compound, space group, case, theory, calculated bandgap energy [eV]
NbTa2Si, Ama2, -, MS-PBEl, 0.00
B5N4P, I-4, under uniaxial strain of +2.4% in the [001] direction, HSE, 4.13
GaO (gallium(II) oxide), Imm2, "+1% [010] uniaxial strain, lateral dimensions fixed", LDA, 1.49
Zn4S3Te, Cm, -, HSE, 1.91